LDA run on TaNbO₅ in Pm, point defect Taᵢ×, 28-atom cell, chemical potentials of the pure elements finished: defect formation energy = 0.95 eV
LDA run on Tl₂SnCl₆ in Fm-3m, (111)-oriented surface, 11.9-Å-thick slab finished: electron affinity = 5.38 eV
HSE06@PBE run on ZnWO4 in P2/c, (001) surface, 4.9 Å film finished: calculated smallest direct gap = 5.839 eV
PBE run on Hf3Ti2N5 in Immm, C substituting for N (site 3 of 3), 10% C finished: lattice constant a = 3.154 Å, lattice constant b = 4.459 Å, lattice constant c = 15.73 Å, mean distance from the doped site to its 6 nearest neighbours = 2.174 Å, change in volume per atom = 0.734 %